Calculated properties

formula & space group & case & theory & change of the net moment by a vacancy [μB] \\
\hline
Y$_{2}$IrGe$_{2}$ & C2/m, No. 12 & neutral missing Y atom ($\mathrm{v_{Y}}$) & HSE06 & 0.00 \\
Cu$_{2}$ZnSiTe$_{2}$Se$_{2}$ & C2, No. 5 & neutral missing Zn atom ($\mathrm{v_{Zn}}$) & r²SCAN+rVV10 & 0.00 \\
orthorhombic PdS$_{2}$ & - & neutral missing S atom ($\mathrm{v_{S}}$) & r²SCAN & 0.00 \\
L11 PtCu & - & neutral missing Cu atom ($\mathrm{v_{Cu}}$) & r²SCAN & 0.00 \\
defect chalcopyrite ZnGa2Te4 & I-4 & neutral Ga vacancy & r²SCAN+rVV10 & 1 \\
BaGa$_{2}$B$_{2}$O$_{7}$ & Cmcm, No. 63 & neutral missing O atom ($\mathrm{v_{O}}$) & HSE06 & 0.00 \\
TaFeIr$_{2}$ & P4/mmm, No. 123 & neutral missing Fe atom ($\mathrm{v_{Fe}}$) & r²SCAN & 2.77 \\
MAX-phase Zr$_{2}$InN & - & neutral missing N atom ($\mathrm{v_{N}}$) & r²SCAN & 0.00 \\
Y$_{3}$MgN & Pm-3m, No. 221 & neutral missing N atom ($\mathrm{v_{N}}$) & r²SCAN & 0.00 \\
Y$_{2}$MgIr$_{2}$ & P4/mbm, No. 127 & neutral missing Y atom ($\mathrm{v_{Y}}$) & r²SCAN & 0.00 \\
Zr4TaN4 & I4/m & neutral N vacancy & r²SCAN & 0.00 \\
La$_{2}$HgO$_{4}$ & C2/m, No. 12 & neutral missing La atom ($\mathrm{v_{La}}$) & r²SCAN & 1 \\
KCuTe$_{2}$ & P4/nmm, No. 129 & neutral missing Cu atom ($\mathrm{v_{Cu}}$) & r²SCAN+rVV10 & 0.00 \\
hexagonal Li$_{2}$O$_{2}$ & - & neutral missing Li atom ($\mathrm{v_{Li}}$) & r²SCAN & 1 \\
Na$_{6}$Sn$_{2}$Se$_{7}$ & C2/c, No. 15 & neutral missing Se atom ($\mathrm{v_{Se}}$) & r²SCAN+rVV10 & 0.00 \\
CdAlSbS & Pca2$_{1}$, No. 29 & neutral missing S atom ($\mathrm{v_{S}}$) & r²SCAN+rVV10 & 0.00 \\